the gas-phase reaction WCl(OiPr)5 → WCl(OiPr)4 + OiPr | ωB97M-V//PBE0-D3(BJ) (remark: not checked against measurements) | bond dissociation enthalpy at 298 K 307.8 kJ/mol | Gibbs energy of reaction at 298 K and 1 bar 243 kJ/mol | Gibbs energy of reaction at 500 K and 1 bar 197 kJ/mol | Gibbs energy of reaction at 700 K and 1 bar 152 kJ/mol
monoclinic ZrO2, Zr self-interstitial (Zr_i), charge -1, spin 1/2, about C1 symmetry, nucleus: Zr with 7 O at 2.04 to 2.34 Å, 4.19 Å from the atom with the most spin | r2SCAN on HSE06 geometries (remark: not checked against measurements) | quadrupole coupling eQVzz/h of ⁹¹Zr -21.7 MHz
2H-MoSe2, B at the Se position (B_Se) | r2SCAN+rVV10 with HSE06 band edges (remark: such peaks were too low in GaN) | emission peak if radiative (electron capture at charge 0) 1.00 eV
CF3COOH adsorbed at the bare (0001) face of α-Al2O3, coverage 0.73 per nm², reacted: split into C2O2F3 (on Al) and H (on O), 1 O-H bond opened | ωB97M-V//r2SCAN+rVV10 (remark: not checked against measurements; other products may be lower) | reactive adsorption energy from the gas (negative if exothermic) -2.53 eV
neutral Sb atom interacting with a neutral Cs atom in vacuum, unrestricted formalism, lowest electronic state obtained | scalar-relativistic r2SCAN | net number of unpaired spins (1.8 Å apart) 0.00 | net number of unpaired spins (2 Å apart) 0.00 | net number of unpaired spins (2.2 Å apart) 0.00 | net number of unpaired spins (2.4 Å apart) 0.00 | net number of unpaired spins (2.6 Å apart) 2 | net number of unpaired spins (2.8 Å apart) 2
substitutional Si on the Ni site at the Σ3 (111)[1-10] symmetric tilt grain boundary in NiSi2 (fluorite structure), 1 antisite/0.88 nm² | DFT-PBEsol (remark: not checked against measurements) | segregation energy from a substitutional site in bulk NiSi2 (negative if bound) (most stable site) -0.99 eV
gaseous Ga2(dmae)2Cl4 in the saturated vapor over solid Ga2(dmae)2Cl4, molecular crystal, sp. gr. P21/c, Z(primitive) = 2 | PBE0-D4//rev-vdW-DF2 (remark: the same calculation in rev-vdW-DF2 missed its lab check on differences between like compounds; melting and decomposition are ignored; this method overstates metal-organics' vapor pressures, on average over tenfold) | mole fraction (at the temperature where the vapor pressure is 1 Torr) 0.74
a-HfO2 with OH coverage of 6.7 nm⁻², surface Hf atom (bonded to 6 O, and to Cl of the adsorbate; 3.1 Å below the adsorbate-free surface's top heavy atom) beside intact adsorbed SiCl4, adsorption density 0.84 nm⁻² | r2SCAN on r2SCAN+rVV10 geometries (remark: one small patch, and a learned potential made the glass; at best metastable, as a reacted form is lower) | Bader charge of Hf (ground state) 2.65 e | Bader charge of Hf (with the core hole, counting its charge) 2.78 e
gas-phase reaction Si(CH3)3(OCH3) + SiH(OSiH3)3 → Si(CH3)3(Si(OSiH3)3) + CH3OH, second reactant: a molecular model of a hydride; surface modeled: silica | PW6B95-D3(BJ)//ωB97X-D3(BJ) (remark: not checked against measurements) | reaction enthalpy at 298 K 114.3 kJ/mol
Rh thermal ALD process RhCl3/O2/H2 on Rh(111), doses: 10 Pa for 2 s then 100 Pa for 10 s then 100 Pa for 10 s, with 5 s purges | a mean-field microkinetic model on optB88-vdW//rev-vdW-DF2 (worse than guessing on published processes) (remark: this model missed its lab check; no growth of Rh; that may be false, as this functional puts deposition too far uphill) | net Rh growth per cycle (100 °C) 0.069 atoms/nm²
gas-phase dissociative electron attachment e⁻ + C6F5 → C6F4⁻ (SMILES Fc1c#cc(F)c(F)c1F) + F, parent molecule: pentafluorophenyl radical | r2SCAN-D4//ωB97X-D3(BJ) (remark: not checked against measurements) | thermochemical threshold energy at 0 K 1.86 eV
supported Sn_6 cluster on a graphene sheet, lowest-energy non-flat-lying structure | r2SCAN+rVV10 | shortest Sn-Sn distance within the cluster 2.88 Å | shortest distance to a surface C atom 3.54 Å | net Bader charge on the cluster 0.05 e | net Hirshfeld spin moment on the cluster 0.0 μB | adhesion energy against the free cluster frozen in this shape (positive if bound) 0.57 eV
amorphous Ga2O3, Ga atom (neighbours O at 1.84, 1.89, 1.93, 2.03 and 2.07 Å; nearest metal Ga at 2.91 Å; 5.22 Å from the defect) at an O vacancy (charge +1; the missing O was bonded to 3 Ga; nearest metals Ga at 1.9 Å, Ga at 2.2 Å, Ga at 2.6 Å, Ga at 2.7 Å and Ga at 2.9 Å) | LAK on r2SCAN geometries (remark: not checked against measurements; a learned potential made the glass; the isotropic part lacks core polarization; this form is never the stable one in HSE06) | isotropic ⁶⁹Ga hyperfine coupling 45.6 MHz | principal ⁶⁹Ga hyperfine value (smallest in size) 44.5 MHz | principal ⁶⁹Ga hyperfine value (middle in size) 44.7 MHz | principal ⁶⁹Ga hyperfine value (largest in size) 47.8 MHz
the gas-phase ion-pair formation e⁻ + AlH3(OH2) → AlH3⁻ + H2O⁺ + e⁻ | ωB97M-V//ωB97X-D3(BJ) (remark: not checked against measurements) | thermochemical threshold energy at 0 K 12.97 eV
gas-phase dissociative ionization e⁻ + GeH2(NMe2)2 → GeH2(NMe2) + NMe2⁺ + 2 e⁻ | PBE0-D3(BJ)//ωB97X-D3(BJ) (remark: not checked against measurements; a ground state's spin is unsure; the ion is taken intact, though it has a lower isomer) | thermochemical threshold energy at 0 K 11.50 eV
gas-phase ligand-exchange reaction Ta(CH3)3Cl2 + AlH3 → TaH(CH3)3Cl + AlH2Cl | ωB97X-D3(BJ) | Ta-H distance (new bond in the first product) 1.75 Å | Ta-H Mayer bond order (new bond in the first product) 0.96 | Hirshfeld charge on the Ta in the first product 0.65 e | Al-Cl distance (new bond in the second product) 2.10 Å | Al-Cl Mayer bond order (new bond in the second product) 1.18 | Hirshfeld charge on the Al in the second product 0.52 e